First-principles data

Sc2MgAl5 in No. 38 was studied in r²SCAN, where its optical absorption per unit volume of a small spherical particle in water between 400 and 700 nm equals 12 μm²/μm³ and its optical absorption per unit volume of a small spherical particle in water between 700 and 1350 nm equals 4.3 μm²/μm³.
BaAu2P in No. 119 was studied in r2SCAN+rVV10, where its optical absorption per unit volume of a small spherical particle in water between 400 and 700 nm equals 7.6 μm²/μm³ and its optical absorption per unit volume of a small spherical particle in water between 700 and 1350 nm equals 8.7 μm²/μm³.
Within r²SCAN, LaAg2Zn3 in No. 191 is found to have an optical absorption per unit volume of a small spherical particle in water between 400 and 700 nm of 26 μm²/μm³ and an optical absorption per unit volume of a small spherical particle in water between 700 and 1350 nm of 5.3 μm²/μm³.
Within r²SCAN, Fe5CoRh2 in I4/mmm is found to have an optical absorption per unit volume of a small spherical particle in water between 400 and 700 nm of 11 μm²/μm³ and an optical absorption per unit volume of a small spherical particle in water between 700 and 1350 nm of 4.9 μm²/μm³.
MgZr3Ni8 in No. 160 was studied in r²SCAN, where its optical absorption per unit volume of a small spherical particle in water between 400 and 700 nm equals 14 μm²/μm³ and its optical absorption per unit volume of a small spherical particle in water between 700 and 1350 nm equals 3.3 μm²/μm³.
Within r²SCAN, WRh2Zn2 in Cmmm is found to have an optical absorption per unit volume of a small spherical particle in water between 400 and 700 nm of 11 μm²/μm³ and an optical absorption per unit volume of a small spherical particle in water between 700 and 1350 nm of 3.9 μm²/μm³.
Within r²SCAN, TaCoAu in No. 107 is found to have an optical absorption per unit volume of a small spherical particle in water between 400 and 700 nm of 7.4 μm²/μm³ and an optical absorption per unit volume of a small spherical particle in water between 700 and 1350 nm of 2.5 μm²/μm³.
CoPt4 in No. 87 was studied in r²SCAN, where its optical absorption per unit volume of a small spherical particle in water between 400 and 700 nm equals 11 μm²/μm³ and its optical absorption per unit volume of a small spherical particle in water between 700 and 1350 nm equals 2.8 μm²/μm³.
WIrPt in No. 44 was studied in r²SCAN, where its optical absorption per unit volume of a small spherical particle in water between 400 and 700 nm equals 7.3 μm²/μm³ and its optical absorption per unit volume of a small spherical particle in water between 700 and 1350 nm equals 3.4 μm²/μm³.
Within r²SCAN, Ag2ScSn3Se6 in C2/m is found to have an optical absorption per unit volume of a small spherical particle in water between 400 and 700 nm of 7.4 μm²/μm³ and an optical absorption per unit volume of a small spherical particle in water between 700 and 1350 nm of 3.4 μm²/μm³.
Au5InGa in No. 123 was studied in r²SCAN, where its optical absorption per unit volume of a small spherical particle in water between 400 and 700 nm equals 22 μm²/μm³ and its optical absorption per unit volume of a small spherical particle in water between 700 and 1350 nm equals 2.4 μm²/μm³.
GaTaSe2 in P-6m2 was studied in r²SCAN, where its optical absorption per unit volume of a small spherical particle in water between 400 and 700 nm equals 15 μm²/μm³ and its optical absorption per unit volume of a small spherical particle in water between 700 and 1350 nm equals 11 μm²/μm³.